{"formula": "Li2TlCl3", "sg": "P-4m2", "xc": "WC", "bulk modulus B_0 [GPa]": 26}